Calculated properties

| Formula | Space group | Case | Functional | Result |
|---|---|---|---|---|
| Ca3Pt2Rh2Ge4 | C2/m | Sn substituting for Ge (3-fold site), 1 in 12 | r²SCAN | a 5.932 Å; unit cell dimension b 24.99 Å; c 4.176 Å; ⟨d_NN⟩ (dopant site, 3-fold coordination) 2.601 Å; change in cell volume per atom 1.395 % |
| Mg2Ir5CoB2 | P4/mbm, #127 | neutral hydrogen at an interstitial site, 40-atom simulation cell | optB88-vdW | electronic density of states near the Fermi level (within about 0.4 eV) 0.546 states/eV per atom; spin polarization P close to the Fermi level -30.31 %; total magnetization of the cell 9.353 μB; largest local spin magnetic moment μ_spin 1.752 μB |
| UPt2Sn | P6_3/mmc, #194 | - | r2SCAN-L | electronic density of states near the Fermi level (within about 0.4 eV) 0.999 states/eV per atom; spin polarization P close to the Fermi level 32.08 %; largest local spin magnetic moment μ_spin 1.983 μB |
| CaNiCu4 | P-6m2 | Mg substituting for Ca, 16.7% Mg | GAM | electronic density of states near the Fermi level (within about 0.4 eV) 0.420 states/eV per atom |
| Cs2NiBr5 | I4mm, #107 | - | vdW-DF-C09 | magnetization M 0.12 Bohr magnetons per atom |
| MgPdF6 | R-3 | (10-10) surface, 5.8 Å film | PET-MAD-S 1.6+D3(BJ) (machine-learned potential) | surface energy per unit area 1.20 J m⁻² |
| Sc3Ru2NiSn3 (10-10) surface | P-62m, #189 | 19.2 Å thick film | r²SCAN | surface energy per unit area 1.63 J m⁻² |
| Ni2Zr3Ge4 | C2/m | (010) surface, 8.0 Å film | r²SCAN | E_vac − E_F 4.29 eV |